crystal & space group & case & method & remark & result \\
\hline
InGaAl3P5 & Imm2 & (010) surface, 7.8 Å film & HSE06 & - & surface energy per unit area 0.88 J/m² \\
cubic CoAgRb$_2$Cl$_6$ & Fm$\bar{3}$m, cubic & Sn atom occupying a Co lattice site (Sn$_{\mathrm{Co}}$), 1/4 substitution & r²SCAN+rVV10 & - & M$_{tot}$ per cell 7 μ_B; maximum local spin moment 2.461 μ_B \\
PtIn2 & Fm-3m & Ga substituting for In, 1 in 16 & r2SCAN & - & electronic DOS in a window of about ±0.4 eV centered on the Fermi energy 0.401 states/eV per atom \\
monoclinic CuIr (100) surface & C2/m, monoclinic & 10.7-Å-thick slab & HSE03 & - & computed bandgap 0.00 eV \\
orthorhombic BiSc$_3$YTe$_3$ & Amm2, orthorhombic & - & r2SCAN & - & aggregate shear-wave velocity V$_S$ 2.304 km/s; Debye temperature from elastic constants 254.8 K \\
V3Ru2 & P4/mmm & (110) surface, 8.4 Å film & HSE06 & doubtful: it includes the strain energy of another functional's geometry & surface energy per unit area 2.83 J/m² \\
beta1-Cu3Al & Fm-3m & Mg substituting for Cu (next to 4 Al and 4 Cu), 1 in 24 & r2SCAN & - & substitution energy E$_{sub}$ 0.71 eV \\
rhombohedral ZnPdSr$_2$ & R3m, rhombohedral & neutral Zn self-interstitial (Zn$_{\mathrm{i}}$), 28-atom supercell, referenced to the pure elements & r2SCAN & - & formation enthalpy 0.09 eV \\
tetragonal Zn$_4$Ag (110) surface & I4/m, tetragonal & 8.7-Å-thick slab & r2SCAN & - & surface energy per unit area 1.05 J/m² \\
tetragonal Zn$_2$Au$_4$FeMn & P4/mmm, tetragonal & - & PBEsol+DMFT & - & computed bandgap 0.00 eV \\
monoclinic Cu$_5$Ag$_4$ & C2/m, monoclinic & - & PET-OMat-S (machine-learned potential) & - & Hill shear modulus 26.68 GPa; aggregate Young's modulus Y (VRH) 74.05 GPa; Hill-averaged Poisson ratio 0.388; polycrystalline longitudinal elastic wave velocity v$_l$ 3.906 km/s; aggregate shear-wave velocity V$_S$ 1.673 km/s; Debye temperature from elastic constants 230.8 K \\
tetragonal Cu$_2$AgMg$_3$ & P4/mmm, tetragonal & - & r²SCAN+SOC & - & electronic DOS in a window of about ±0.4 eV centered on the Fermi energy 0.288 states/eV per atom \\